DFT results

| Crystal | Symmetry | System | Theory | Remark | Result |
|---|---|---|---|---|---|
| LaNiIn4 | Cmcm | at the r2SCAN equilibrium geometry, lattice constants ordered a < c < b | DFT-HSE06 | - | (ρ₀λ)_a, constant mean free path 15.7 ×10⁻¹⁶ Ω m²; resistivity–mean free path product for transport along b, constant-λ approximation 30.4 ×10⁻¹⁶ Ω m²; product of bulk resistivity and electron mean free path for current along c, with constant mean free path 18.7 ×10⁻¹⁶ Ω m²; ρλ (constant λ, from direction-averaged σ) 20.0 ×10⁻¹⁶ Ω m² |
| molybdenum borocarbide | Cmcm | r2SCAN-relaxed structure, c < a < b | DFT-r2SCAN | the lattice has imaginary phonons at 295 K in one or more functionals | (ρ₀λ)_a, constant mean free path 8.72 ×10⁻¹⁶ Ω m²; resistivity–mean free path product for transport along b, constant-λ approximation 23.5 ×10⁻¹⁶ Ω m²; product of bulk resistivity and electron mean free path for current along c, with constant mean free path 9.06 ×10⁻¹⁶ Ω m²; ρλ (constant λ, from direction-averaged σ) 11.2 ×10⁻¹⁶ Ω m² |
| LiPt | P-6m2 | r2SCAN-optimized geometry | DFT-r2SCAN | - | (ρ₀λ)_a, constant mean free path 7.17 ×10⁻¹⁶ Ω m²; product of bulk resistivity and electron mean free path for current along c, with constant mean free path 33.4 ×10⁻¹⁶ Ω m²; ρλ (constant λ, from direction-averaged σ) 9.72 ×10⁻¹⁶ Ω m² |
| LuRh3B2 | P6/mmm | r2SCAN-optimized geometry | DFT-HSE06 | - | (ρ₀λ)_a, constant mean free path 31.1 ×10⁻¹⁶ Ω m²; product of bulk resistivity and electron mean free path for current along c, with constant mean free path 5.69 ×10⁻¹⁶ Ω m²; ρλ (constant λ, from direction-averaged σ) 12.5 ×10⁻¹⁶ Ω m² |